Calculated properties

Q: What does LAK on r²SCAN geometries give for an O atom (bonded to 4 In; 3.30 Å from the defect) at an O vacancy holding one H (charge -1; as H on metal; the missing O was bonded to 4 In; nearest metals In at 1.9 Å, In at 1.9 Å, In at 2.2 Å, In at 2.7 Å and In at 3.9 Å) in a-InGaZnO (In:Ga:Zn = 4:1:1) (remark: such values missed their lab check; a learned potential made the glass; it may ionize in a larger cell; metals trap two of the electrons, and in HSE06 such forms are almost never as stable as charge +1)?
A: The ¹⁷O quadrupole coupling constant (C_Q) is 2.00 MHz.

Q: What does r²SCAN+rVV10 give for the band of the Si-H stretch of SiH2 bonded to C and Ge (2 modes per cell) at the reacting site after the step SiH3CH3(g) → SiH2CH3* + H* (at the two atoms of one dimer (bare Ge and bare Ge)) on clean, 2×1-reconstructed (001) face of germanium (2.6 nm² per periodic cell) (remark: the product may have lower forms)?
A: The harmonic wavenumber of the lowest mode in the band is 2178 cm-1, the harmonic wavenumber of the highest mode in the band is 2199 cm-1, the harmonic IR band position for out-of-plane polarization is 2198 cm-1 and the harmonic wavenumber ν̃ probed by an in-plane electric field is 2184 cm-1.